DFT results

Zn₂CdSeTe₂ in P3m1, No. 156 was studied in r2SCAN, where its formation energy equals -0.59 eV per atom.

TiZnNa₂Te₄ in I4̄, No. 82 was studied in vdW-DF-C09 (remark: doubtful: it includes the strain energy of another functional's geometry), where its formation energy equals -0.55 eV per atom.

Y₂PrMg₅ in I4/mmm, No. 139 was studied in MS-B86bl (remark: doubtful: it includes the strain energy of another functional's geometry), where its formation energy equals -0.11 eV per atom.

B₃AsSb₂ in Cm, No. 8 was studied in HSE06 (remark: doubtful: it includes the strain energy of another functional's geometry), where its formation energy equals 0.62 eV per atom.

H5AsCl2 in Imm2 was studied in vdW-DF2, where its formation energy equals -0.16 eV per atom.

Within PBEsol, NiCoFe in Pnma, No. 62 is found to have a formation energy of 0.01 eV per atom.

TaMo2Si3C6 in P3m1 was studied in PET-OMat-S (machine-learned potential), where its formation energy equals 0.16 eV per atom.

Within RPA@PBEsol, Ru₄Cr in I4/m, No. 87 (remark: doubtful: it includes the strain energy of another functional's geometry) is found to have a formation energy of 0.10 eV per atom.

CuPt in C2/m, No. 12 was studied in PBEsol, where its formation energy equals -0.12 eV per atom.

Within PET-OMat-S (machine-learned potential), HgMg₃Se₂Te₂ in Amm2, No. 38 is found to have a formation energy of -0.82 eV per atom.

Within mBEEF, TaHfO₄ in P4̄2₁m, No. 113 is found to have a formation energy of -3.19 eV per atom.

Within TM, TaHf₃N in Pm3̄m, No. 221 is found to have a formation energy of -0.75 eV per atom.

AlRh₂Mn₂Ti₂Ge in P4̄m2, No. 115 was studied in PBEsol, where its formation energy equals -0.64 eV per atom.

W₂Ta in P6₃/mmc, No. 194 was studied in HSE06, where its formation energy equals 0.08 eV per atom.

CuRhCa₃ in P2₁/m, No. 11 was studied in PBEsol, where its formation energy equals -0.20 eV per atom.

Na3VSe4 in Immm was studied in BEEF-vdW (remark: doubtful: it includes the strain energy of another functional's geometry), where its formation energy equals -0.79 eV per atom.